MgCdSe2 (R3m) / r²SCAN / G<sub>VRH</sub> 16.43 GPa / Young's modulus E in the Hill approximation 44.50 GPa / C<sub>11</sub> 78.11 GPa / C<sub>12</sub> 39.87 GPa / C<sub>13</sub> 34.91 GPa
Mg4SSe2Te (I-42m) / PET-OMat-S (machine-learned potential) / G<sub>VRH</sub> 15.10 GPa / Young's modulus E in the Hill approximation 40.79 GPa / C<sub>11</sub> 58.24 GPa / C<sub>12</sub> 40.38 GPa / C<sub>13</sub> 39.47 GPa / C<sub>33</sub> 55.49 GPa
PbCdF<sub>4</sub> (#12), with the lattice vectors of PbCuF<sub>4</sub> / SevenNet-0 (machine-learned potential) / G<sub>VRH</sub> 19.70 GPa / Young's modulus E in the Hill approximation 51.91 GPa / isotropic Poisson ratio (VRH) 0.318 / polycrystalline longitudinal sound velocity 3.285 km s⁻¹ / transverse acoustic velocity v<sub>T</sub> in polycrystalline form 1.697 km s⁻¹ / Debye temperature from elastic constants 224.4 K
YScAu2Ge2 (P3m1) / PET-MAD-S 1.6 (machine-learned potential) / G<sub>VRH</sub> 44.04 GPa / Young's modulus E in the Hill approximation 115.0 GPa / C<sub>11</sub> 169.8 GPa / C<sub>12</sub> 99.81 GPa / C<sub>13</sub> 61.01 GPa / C<sub>33</sub> 128.3 GPa
LaAuCdAs2 (P3m1) / HSE06 / G<sub>VRH</sub> 18.27 GPa / Young's modulus E in the Hill approximation 48.79 GPa / C<sub>11</sub> 134.1 GPa / C<sub>12</sub> 36.94 GPa / C<sub>13</sub> 16.02 GPa / C<sub>33</sub> 68.66 GPa
Al<sub>5</sub>N<sub>2</sub>PAs<sub>2</sub> (#160) / MACE-MPA-0 (machine-learned potential) / G<sub>VRH</sub> 33.35 GPa / Young's modulus E in the Hill approximation 89.58 GPa / C<sub>11</sub> 123.5 GPa / C<sub>12</sub> 73.20 GPa / C<sub>13</sub> 63.68 GPa / C<sub>33</sub> 230.9 GPa
BaSc<sub>2</sub>Al<sub>2</sub>O<sub>7</sub> (#176), at 4.5 GPa / PBEsol / G<sub>VRH</sub> 67.82 GPa / Young's modulus E in the Hill approximation 177.8 GPa / C<sub>11</sub> 247.6 GPa / C<sub>12</sub> 124.9 GPa / C<sub>13</sub> 95.27 GPa
PtGeO (#29) / MACE-MPA-0 (machine-learned potential) / G<sub>VRH</sub> 43.36 GPa / Young's modulus E in the Hill approximation 116.3 GPa / isotropic Poisson ratio (VRH) 0.342 / polycrystalline longitudinal sound velocity 4.090 km s⁻¹ / transverse acoustic velocity v<sub>T</sub> in polycrystalline form 2.006 km s⁻¹ / Debye temperature from elastic constants 274.6 K